Computed values

Calculations on H2ZnSO5 (P-1) with LDA yield a hole mass (harmonic mean over directions) of 1.769 m_e.
Calculations on ordered In$_{0.5}$Al$_{1.5}$O$_{3}$ (Cm) ((001) in-plane biaxial strain of +1%) with PBE (remark: doubtful) yield a hole mass (harmonic mean over directions) of 3.428 m_e.
With PBEsol, we obtain for Sc4O4TeSe (Cmmm) (remark: doubtful) a hole mass (harmonic mean over directions) of 0.453 m_e.
With PBEsol, we obtain for ScInAl$_{2}$O$_{6}$ (R3) ((10$\bar{1}$0) in-plane biaxial strain of +2%) (remark: doubtful) a hole mass (harmonic mean over directions) of 1.899 m_e.
Calculations on ordered Mg$_{0.8}$Cd$_{0.2}$O (Immm) with PBE+D3 yield a hole mass (harmonic mean over directions) of 1.803 m_e.
With PBEsol, we obtain for Sc4Al3N7 (R3m) (remark: doubtful: the gap is so narrow that the bands may be inverted) a hole mass (harmonic mean over directions) of 0.438 m_e.
Calculations on HfZrGeO6 (P3m1) with vdW-DF-cx yield a hole mass (harmonic mean over directions) of 0.976 m_e.
With LDA, we obtain for ordered Ge$_{0.25}$Si$_{0.75}$O$_{2}$ (C2) ((001) in-plane biaxial strain of +1.6%, no out-of-plane cell relaxation) a hole mass (harmonic mean over directions) of 2.343 m_e, an energy relative to the unstrained cell of 0.863 meV/atom and a mean in-plane stress, positive in tension of 0.783 GPa.
Calculations on ordered Sc$_{0.25}$Al$_{0.75}$N (P3m1) (pressurized to 16 GPa) with TPSS yield a hole mass (harmonic mean over directions) of 1.252 m_e.
Calculations on HgMg2S2Se (Imm2) with PW91 yield a hole mass (harmonic mean over directions) of 0.891 m_e.
With PBE, we obtain for orthorhombic ZnGeN$_{2}$ (ε_[010] = -1.5%, uniaxial) a hole mass (harmonic mean over directions) of 0.468 m_e, an energy relative to the unstrained cell of 2.100 meV/atom and a uniaxial stress, positive in tension of -3.718 GPa.
With GFN1-xTB (tight binding), we obtain for beta-Si$_{3}$N$_{4}$ (P6$_{3}$/m) (ε_[0001] = +0.75%, uniaxial) a hole mass (harmonic mean over directions) of 1.685 m_e, an energy relative to the unstrained cell of 0.636 meV/atom and a uniaxial stress, positive in tension of 2.395 GPa.